{"formula": "w-AlN(0001) capacitor (Pt(111) electrodes, shorted, V = 0)", "case": "8 cation planes thick, fcc Pt strained to fit the film, abrupt single-domain model, with 1/3 H added for each outermost cation at its top interface, polarized away from the top interface", "xc": "LDA on r2SCAN+rVV10 geometries", "remark": "not checked against measurements; an electrode reconstructed; an electrode reconstructed in the reference capacitor; includes any change in the interface's reconstruction", "energy change from the stoichiometric interface (relative to H2 at 0 K, uncorrected) [eV per H added]": -0.80}
{"formula": "a shorted capacitor of polar (Pca21) Hf0.5Zr0.5O2 (001) between Ta-ended TaN(111) electrodes", "case": "8 cation planes thick, ordered alloy, rock-salt TaN strained to fit the film, abrupt single-domain model, polarization counted from cubic fluorite, with 1/2 H added for each outermost cation at its top interface, polarized away from the top interface", "xc": "LDA on r2SCAN+rVV10 geometries", "remark": "not checked against measurements; an electrode reconstructed in the reference capacitor; includes any change in the interface's reconstruction", "energy change from the stoichiometric interface (relative to H2 at 0 K, uncorrected) [eV per H added]": -1.01}